When a Re_Sb center in orthorhombic Sb2Se3 [Pnma, #62] (Wyckoff position 4c, coordinated by 5 Se at an average distance of 2.84 Å) is calculated with DD-RSH-CAM (remark: this charge state isn't settled), the distance from the Re atom to its nearest neighbour, Se (charge +4) is 2.24 Å, the displacement of the Re atom from the lattice site (charge +4) is 0.75 Å, the distance from the Re atom to its nearest neighbour, Se (charge +3) is 2.24 Å, the displacement of the Re atom from the lattice site (charge +3) is 0.81 Å, the distance from the Re atom to its nearest neighbour, Se (charge +1) is 2.37 Å and the displacement of the Re atom from the lattice site (charge +1) is 0.41 Å.